DFT results

a mean-field microkinetic model on optB88-vdW//rev-vdW-DF2 (worse than guessing on published processes) predicts that thermal ALD of Mo on Mo(321) from Mo(CH2CHCH2)Cp(CO)2, then O3 (doses: 10 Pa for 2 s then 100 Pa for 10 s, with 5 s purges) (remark: this model missed its lab check; every site acts as a step edge in the model; the precursor already loosens a ligand as it lands; the model has no sink for the precursor's carbon, so any that stays limits growth; saturation is unsure, as dense layers rebuild the surface; no growth of Mo, with solid MoO2 favoured; that may be false, as this functional puts deposition too far uphill) has a net growth per cycle of molybdenum at a deposition temperature of 100 °C of 0.00 atoms/nm².

a mean-field microkinetic model on optB88-vdW//rev-vdW-DF2 (worse than guessing on published processes) gives thermal-mode ALD of Mo3Si, step 1 MoOCl4, step 2 Si2H6, on the Si-terminated Mo3Si(110) growth surface (doses: 10 Pa for 2 s then 100 Pa for 10 s, with 5 s purges) (remark: this model missed its lab check; some by-products' volatility is assumed; saturation is unsure, as dense layers rebuild the surface; no growth of Mo3Si, with solid SiO2 favoured; that may be false, as this functional puts deposition too far uphill; the amount may depend on the film's assumed reach) a net growth per cycle of molybdenum at a deposition temperature of 100 °C of 0.00 atoms/nm², a net growth per cycle of silicon at a deposition temperature of 100 °C of 0.00 atoms/nm², a net growth per cycle of molybdenum at a deposition temperature of 200 °C of 0.00 atoms/nm² and a net growth per cycle of silicon at a deposition temperature of 200 °C of 0.00 atoms/nm².